r2SCAN+rVV10 run on alpha-HgI2 (space group P42/nmc), (113) surface finished: surface energy = 0.22 J/m2
HSEsol run on triclinic Al4MgTe7 (space group P1, #1) finished: heat of formation = -0.60 eV atom⁻¹
r2SCAN meta-GGA run on hexagonal molybdenum dinitride (space group P-6m2, #187) finished: volume = 9.4 A^3/atom
r2SCAN meta-GGA run on LiC6 (space group R-3m) finished: bulk modulus = 160 GPa
r2SCAN meta-GGA run on orthorhombic Al2Ga4P4S3 (space group Cmc21, #36), (310) surface plane finished: surface energy = 0.64 J/m2
r2SCAN+rVV10 run on trigonal W2SiS6 (space group P-3m1, #164) finished: volume = 18.1 A^3/atom
r2SCAN meta-GGA run on monoclinic AuLa2LiO6 (space group P21/c, #14) finished: volume = 12.5 A^3/atom
phonons alone in PBEsol, with the spins held in order, at 300 K run on rhombohedral CoFe3Hf2 (space group R-3m, #166) finished: phonon-limited electrical resistivity at 300 K = 31.57 uOhm cm, phonon-limited electron mean free path at 300 K = 4.6 nm
r2SCAN meta-GGA run on Zr3Zn3N (space group Fd-3m) finished: D_calc = 7.29 g/cm³, energy relative to competing phases = -23 meV atom⁻¹, cohesive energy of the solid = 4.60 eV atom⁻¹, N(EF) = 0.54 per eV per atom
r2SCAN meta-GGA run on cubic Zn3MgO4 (space group P-43m, #215) finished: heat of formation = -1.93 eV atom⁻¹
Meep, on r2SCAN+rVV10 with the gap of HSE06 run on orthorhombic LiSiB6 (space group Cmce, #64) finished: zone efficiency of a planar lens at 633 nm = 79 %
r2SCAN meta-GGA run on zinc-blende ZnSe (space group F-43m, #216) finished: computed electronic band gap = 1.87 eV; vs observed: band gap 2.8 eV (0 K)
PBE0 run on rutile hafnium(IV) oxide finished: computed smallest valence-to-conduction band separation at the same k-point = 6.42 eV, computed energy gap including spin-orbit interaction = 6.42 eV, D_calc = 9.26 g/cm³, energy relative to competing phases = 34 meV atom⁻¹; vs observed: HfO2 (amorphous): band gap 5.7 eV (electron energy loss spectroscopy); HfO2 (phase not stated): smallest direct gap 5.9 eV; HfO2 (tetragonal, P42/nmc): density 10010 kg/m³
r2SCAN meta-GGA run on monoclinic SnBeCs2Te4 (space group C2/c, #15) finished: bulk modulus = 18 GPa
r2SCAN+rVV10 run on monoclinic Ga2In2AuAg3Te8 (space group P2, #3) finished: magnetic moment per atom = 0.00 μB per atom
r2SCAN meta-GGA run on trigonal Nb2B2C (space group P-3m1, #164) finished: D_calc = 7.26 g/cm³, energy relative to competing phases = 22 meV atom⁻¹, cohesive energy of the solid = 7.28 eV atom⁻¹, N(EF) = 0.30 per eV per atom